Simulation summary

r²SCAN+rVV10 run on a-SiO2 terminated by OH at an areal density of 4.1 nm⁻², band of the skeletal bend at C bonded to three C and Ru (mixed with the antisymmetric Ru-C stretch of CH bonded to two C and Ru; one mode per cell) at the reacting site before the step O-H* + O-Ru(EtCp)* → (O)2Ru* + EtCpH (earlier: Ru(EtCp)(dmpd) binds at O-H and loses dmpd as Hdmpd; dmpd = 2,4-dimethylpentadienyl), 1.5 nm² cell (remark: one small patch, and a learned potential made the glass) finished: share of the assigned vibration in the band = 29 %
r²SCAN+rVV10 run on (0001) surface of β-Si3N4 bearing 6.0 NH2 and 6.0 NH per square nanometer, band of the wag of H bonded to two B (mixed with the twist of BH2 bonded to B and N; wag of BH2 bonded to B and N; one mode per cell) at the reacting site after the step N-H* + B2H6 → N-B2H5* + H2, 1.5 nm² cell (remark: the product may have lower forms) finished: share of the assigned vibration in the band = 31 %